{"formula": "R-3m Ba3Nb2O8 (0001) covered by R-3m barium orthovanadate (0001)", "xc": "r²SCAN+rVV10 with HSE06 band edges", "valence band lineup (film measured from the substrate) [eV]": -0.01, "conduction band lineup (film measured from the substrate) [eV]": -0.86}
{"formula": "Pm-3m tetrairon nitride (110)/P-43m copper niobium selenide (110)", "xc": "r²SCAN+rVV10 with HSE06 band edges", "remark": "this method failed a lab check: a barrier's change between two metals on one substrate", "Schottky barrier height for electrons [eV]": 0.67, "Schottky barrier height for holes [eV]": 1.48}
{"formula": "P63/mmc Co(0001) on Cmce P(010)", "xc": "r²SCAN+rVV10 with HSE06 band edges", "remark": "this method failed a lab check: a barrier's change between two metals on one substrate", "Schottky barrier height for electrons [eV]": 0.27, "Schottky barrier height for holes [eV]": 0.12, "experiment": "Co on P (black phosphorus (phosphorene)): Schottky barrier for holes = 200 meV, or 0.2 eV (few-layer flake, flat-band barrier)"}
{"formula": "Ru2Si/gallium antimonide (110)", "xc": "r2SCAN meta-GGA", "γ_int [J/m2]": 1.01}
{"formula": "Sn(100) on Li2SiO3(100) (lithium metasilicate structure)", "xc": "r²SCAN+rVV10", "remark": "this method failed a lab check: a work of adhesion's change between two substrates", "interfacial work of separation [J/m2]": 0.32, "adhesion work (no more than twice the surface energy of the metal) [J/m2]": 0.32, "contact angle θ [deg]": 118}
{"formula": "Cmcm tantalum monoboride (010)/P-4m2 HgCdTe2 (001) [zincblende (100)]", "xc": "r²SCAN+rVV10 with HSE06 band edges", "remark": "this method failed a lab check: a barrier's change between two metals on one substrate", "Schottky barrier height for electrons [eV]": -0.44, "Schottky barrier height for holes [eV]": 0.87}
{"formula": "F-43m CuBr(110) on I-42d ZnSnP2(110)", "xc": "r²SCAN+rVV10", "remark": "not checked against measurements", "valence band lineup (film measured from the substrate) [eV]": 0.47, "conduction band lineup (film measured from the substrate) [eV]": 0.05}
{"formula": "P-4m2 AlGaAs2 (100) [zincblende (110)] covered by F-43m beryllium telluride (110)", "xc": "r²SCAN+rVV10 with dielectric-dependent hybrid r²SCAN band edges", "remark": "not checked against measurements", "valence band lineup (film measured from the substrate) [eV]": -0.15, "conduction band lineup (film measured from the substrate) [eV]": 0.72}